r²SCAN run on CuAgLa (space group C2/m, monoclinic), (001) surface plane, 11.5 Å film finished: work function Φ = 3.7 eV
r2SCAN+D3(BJ) run on Mo2NbSSe5 (space group Cm, monoclinic), 2D slab, 1 layer finished: work function Φ = 5.6 eV
r²SCAN run on RhCa2 (space group I4/mcm, tetragonal), (101) surface plane, 9.2 Å film finished: work function Φ = 2.9 eV
HISS+SOC run on VMo (space group Pm-3m), (110) surface, 10.7 Å film finished: work function Φ = 4.7 eV